* grain boundary diffusion of Cl in bcc W along the Σ3(112)[1-10] symmetric tilt boundary: DFT-PBEsol (remark: the same calculation in r2SCAN missed its lab check; metastable, as the host can rebuild around the defect) energy of the Cl interstitial or interstitialcy above the most stable state of Cl there 1.92 eV